Computed values

## TaZn (space group P4/mmm)
WC results
remark: doubtful
Drude plasma energy ħω_p along the c axis: 3.755 eV

## W-Pt-Rh compound WPtRh (space group #107)
r²SCAN+rVV10 results
remark: doubtful
Drude plasma energy ħω_p along the c axis: 3.623 eV

## La-Ga compound La3Ga (space group #139)
r2SCAN results
remark: doubtful
Drude plasma energy ħω_p along the c axis: 4.391 eV

## Ti2Mo2Ru (space group I4/mmm)
PBEsol results
remark: doubtful
Drude plasma energy ħω_p along the c axis: 3.612 eV
ρ0λ along c: 24.41 10⁻¹⁶ Ω m²